[r2SCAN with half a core hole] amorphous InGaZnO4, O atom (neighbours Ga at 1.84 Å (which has 5 O), Zn at 2.05 Å (6 O), In at 2.09 Å (5 O)), defect-free, quenched sample 2, 1 eV broadening, energy scale calibrated to ZnO's measured peak (remark: such values missed their lab check; a learned potential made the glass): X-ray absorption onset E_onset at the O K edge (0.25 Mb criterion) = 531.51 eV, O K-edge XAS centroid (528–548 eV) = 538.84 eV, O K-edge XAS peak position (1st of 3 peaks) = 534.7 eV, O K-edge absorption peak energy (2nd of 3 peaks) = 540.1 eV, energy of the 3rd of 3 peaks in the O K-edge XAS spectrum = 542.4 eV
[LAK with a full core hole on r2SCAN geometries] amorphous In-Ga-Zn oxide (In:Ga:Zn = 4:1:1), O atom (neighbours In at 2.04 Å (which has 5 O), In at 2.08 Å (5 O), In at 2.11 Å (5 O)), defect-free, quenched sample 2, 1 eV broadening, energy scale calibrated to ZnO's measured peak (remark: such values missed their lab check; a learned potential made the glass): X-ray absorption onset E_onset at the O K edge (0.25 Mb criterion) = 531.52 eV, O K-edge XAS centroid (528–548 eV) = 538.40 eV, O K-edge XAS peak position (1st of 4 peaks) = 533.4 eV, O K-edge absorption peak energy (2nd of 4 peaks) = 536.8 eV, energy of the 3rd of 4 peaks in the O K-edge XAS spectrum = 541.3 eV, O K-edge XANES peak energy (peak 4 of 4) = 544.5 eV